Task: estimate the SCAN result for WRu8 (space group #139).
Answer: average DOS within approximately ±0.2 eV of the Fermi level 1.044 states/eV per atom

Task: estimate the hybrid DFT (HSE06) result for Co4In3Ge (space group #123) (under an applied pressure of 10 GPa).
Answer: average DOS within approximately ±0.2 eV of the Fermi level 0.276 states/eV per atom, spin polarization near the Fermi level -22.54 % and highest spin moment of any atom 1.263 Bohr magnetons

Task: estimate the OFR2 result for Ir5CoAl4 (space group P4/mmm) (at 20 GPa).
Answer: average DOS within approximately ±0.2 eV of the Fermi level 0.396 states/eV per atom, spin polarization near the Fermi level -48.64 % and highest spin moment of any atom 1.916 Bohr magnetons

Q: What does DFT (r2SCAN) give for Ti2VMo2 (space group #166) (under an applied pressure of 2 GPa)?
A: The average DOS within approximately ±0.2 eV of the Fermi level is 1.223 states/eV per atom.